Computed values

amorphous oxide with a metal composition of In:Ga:Zn = 2:1:1, O atom (bonded to 1 In and 2 Ga; 3.37 Å from the defect) at an O vacancy (charge +2; the missing O was bonded to 1 In, 1 Ga and 2 Zn; nearest metals Zn at 1.9 Å, In at 2.4 Å, Zn at 2.8 Å, Ga at 2.8 Å and Ga at 3.6 Å) | r²SCAN (remark: such values missed their lab check; a learned potential made the glass; includes a lasting rearrangement of the glass) | quadrupole coupling C_Q of ¹⁷O 3.64 MHz | field-gradient asymmetry η 0.54
a-InGaZnO₄ (low density, 5.24 g/cc), O atom (bonded to 2 In and 1 Ga at 1.83 to 2.13 Å), defect-free quenched configuration #4 | r²SCAN (remark: such values missed their lab check; a learned potential made the glass) | quadrupole coupling C_Q of ¹⁷O 5.14 MHz | field-gradient asymmetry η 0.61
amorphous In-Ga-Zn oxide (In:Ga:Zn = 1:1:4), O atom (bonded to 1 In, 1 Ga and 2 Zn; 3.23 Å from the defect) at an O vacancy holding one H (charge +1; as H on metal; the missing O was bonded to 1 In and 3 Zn; nearest metals Zn at 1.9 Å, Zn at 1.9 Å, Zn at 1.9 Å, In at 2.4 Å and Zn at 3.4 Å) | HSE06 on r2SCAN geometries (remark: such values missed their lab check; a learned potential made the glass) | quadrupole coupling C_Q of ¹⁷O 4.51 MHz
amorphous oxide of In and Zn in the atomic ratio 1:5, O atom (bonded to 1 In and 3 Zn; 2.73 Å from the defect) at interstitial H (charge -1; as H on metal; nearest metals Zn at 1.6 Å, Zn at 1.7 Å, Zn at 2.7 Å, Zn at 2.7 Å and Zn at 2.8 Å) | r²SCAN (remark: such values missed their lab check; a learned potential made the glass; usually not the lowest form at this charge) | quadrupole coupling C_Q of ¹⁷O -1.67 MHz | field-gradient asymmetry η 0.60
amorphous In-Ga-Zn oxide (In:Ga:Zn = 2:1:3), O atom (bonded to 3 In and 1 Zn; 3.89 Å from the defect) at an O vacancy holding two H (charge 0; as two H on metals; the missing O was bonded to 1 In and 2 Zn; nearest metals Zn at 2.2 Å, In at 2.2 Å, Zn at 2.4 Å, In at 2.9 Å and Zn at 3.2 Å) | HSE06 on r2SCAN geometries (remark: such values missed their lab check; a learned potential made the glass; the sign means little, as η is near 1) | quadrupole coupling C_Q of ¹⁷O 2.57 MHz
amorphous In-Ga-Zn oxide (In:Ga:Zn = 1:1:2), O atom (bonded to 2 In and 1 Zn; 3.59 Å from the defect) at interstitial H (charge +1; as a hydroxyl; nearest metals Zn at 2.3 Å, In at 2.6 Å, In at 2.8 Å, Ga at 2.8 Å and Zn at 3.3 Å) | LAK on r2SCAN geometries (remark: such values missed their lab check; a learned potential made the glass) | quadrupole coupling C_Q of ¹⁷O 5.31 MHz
amorphous Ga-Zn oxide (Ga:Zn = 1:2), O atom (bonded to 1 Ga and 3 Zn; 2.80 Å from the defect) at an O vacancy holding one H (charge -1; as H on metal; the missing O was bonded to 2 Ga and 1 Zn; nearest metals Zn at 1.6 Å, Ga at 1.8 Å, Zn at 3.0 Å, Ga at 3.2 Å and Zn at 3.3 Å) | LAK on r2SCAN geometries (remark: such values missed their lab check; a learned potential made the glass; metals trap two of the electrons, and in HSE06 such forms are almost never as stable as charge +1) | quadrupole coupling C_Q of ¹⁷O -1.89 MHz
amorphous oxide with a metal composition of In:Ga:Zn = 1:2:1, O atom (bonded to 2 Ga and 1 Zn at 1.84 to 1.94 Å) (the higher in coupling of 2 such), defect-free quenched configuration #4 | r2SCAN with semicore states (remark: such values missed their lab check; a learned potential made the glass) | quadrupole coupling C_Q of ¹⁷O 5.46 MHz
amorphous oxide of In and Zn in the atomic ratio 1:3, O atom (bonded to 5 Zn; 2.83 Å from the defect) at an O vacancy holding one H (charge -1; as H on metal; the missing O was bonded to 1 In and 3 Zn; nearest metals Zn at 1.9 Å, Zn at 2.0 Å, Zn at 2.1 Å, In at 2.1 Å and Zn at 3.0 Å) | r²SCAN (remark: such values missed their lab check; a learned potential made the glass; it may ionize in a larger cell; metals trap two of the electrons, and in HSE06 such forms are almost never as stable as charge +1) | quadrupole coupling C_Q of ¹⁷O -3.09 MHz | field-gradient asymmetry η 0.89
amorphous In-Ga-Zn oxide (In:Ga:Zn = 2:3:1), O atom (bonded to 2 In, 1 Ga and 1 Zn at 1.88 to 2.21 Å), defect-free, quenched sample 2 | r²SCAN (remark: such values missed their lab check; a learned potential made the glass) | quadrupole coupling C_Q of ¹⁷O 2.45 MHz | field-gradient asymmetry η 0.55
amorphous oxide of Ga and Zn in the atomic ratio 1:1, O atom (bonded to 2 Ga and 1 Zn; 3.61 Å from the defect) at interstitial H (charge +1; as a hydroxyl; nearest metals Ga at 2.4 Å, Ga at 2.6 Å, Zn at 2.6 Å, Zn at 2.6 Å and Zn at 2.6 Å) | LAK on r2SCAN geometries (remark: such values missed their lab check; a learned potential made the glass; includes a lasting rearrangement of the glass) | quadrupole coupling C_Q of ¹⁷O 5.19 MHz
amorphous oxide with a metal composition of In:Ga:Zn = 3:1:2, O atom (bonded to 2 In and 1 Zn at 1.87 to 2.06 Å), defect-free quenched configuration #2 | HSE06 on r2SCAN geometries (remark: such values missed their lab check; a learned potential made the glass) | quadrupole coupling C_Q of ¹⁷O 3.62 MHz
amorphous In-Ga-Zn oxide (In:Ga:Zn = 4:1:1), O atom (bonded to 4 In; 2.92 Å from the defect) at an O vacancy holding one H (charge -1; as H on metal; the missing O was bonded to 1 In and 2 Ga; nearest metals Zn at 1.7 Å, In at 1.8 Å, In at 2.3 Å, In at 2.4 Å and Ga at 3.5 Å) | LAK on r2SCAN geometries (remark: such values missed their lab check; a learned potential made the glass; metals trap two of the electrons, and in HSE06 such forms are almost never as stable as charge +1) | quadrupole coupling C_Q of ¹⁷O 1.92 MHz
amorphous oxide with a metal composition of In:Ga:Zn = 1:3:6, O atom (bonded to 1 In, 1 Ga and 1 Zn; 3.11 Å from the defect) at an O vacancy holding one H (charge -1; as H on metal; the missing O was bonded to 1 In and 2 Zn; nearest metals Zn at 1.8 Å, In at 2.1 Å, Zn at 2.8 Å, Zn at 2.8 Å and Zn at 3.0 Å) | HSE06 on r2SCAN geometries (remark: such values missed their lab check; a learned potential made the glass; it may ionize in a larger cell; metals trap two of the electrons, and in HSE06 such forms are almost never as stable as charge +1) | quadrupole coupling C_Q of ¹⁷O 5.46 MHz
amorphous oxide with a metal composition of In:Ga:Zn = 1:3:2, O atom (bonded to 3 Ga; 3.75 Å from the defect) at an O vacancy holding two H (charge 0; as two H on metals; the missing O was bonded to 2 Ga and 1 Zn; nearest metals Ga at 1.7 Å, Zn at 2.0 Å, Ga at 2.0 Å, Ga at 3.1 Å and In at 3.4 Å) | r²SCAN (remark: such values missed their lab check; a learned potential made the glass) | quadrupole coupling C_Q of ¹⁷O 6.49 MHz | field-gradient asymmetry η 0.54
amorphous oxide of In and Ga in the atomic ratio 3:1, O atom (bonded to 2 In and 1 Ga; 3.43 Å from the defect) at interstitial H (charge -1; as a hydroxyl; nearest metals In at 2.6 Å, Ga at 2.8 Å, Ga at 2.8 Å, In at 2.9 Å and Ga at 3.0 Å) | r²SCAN (remark: such values missed their lab check; a learned potential made the glass; it may ionize in a larger cell; metals trap two of the electrons, and in HSE06 such forms are almost never as stable as charge +1; the sign means little, as η is near 1) | quadrupole coupling C_Q of ¹⁷O 4.05 MHz | field-gradient asymmetry η 0.91